DFT results

Q: What does r2SCAN give for Mg on the Ni site at the (110) twin boundary in MnP-type NiSi (solute on the most highly compressed Ni site, 0.68 nm² of boundary per solute atom) (remark: not checked against measurements)?
A: The E_seg vs. substitutional solute in bulk NiSi (E_seg < 0: segregation favored) is 0.01 eV.